First-principles data

VWMoPd [No. 107] / PET-MAD-S 1.6 (machine-learned potential) / bulk modulus: 206 GPa
LiMoS$_2$ [No. 2], chlorine-for-sulfur substitution (Cl$_\text{S}$) (site 3 of 4), 1/24 substitution / hybrid DFT (HSE06) / substitution energy: 1.30 eV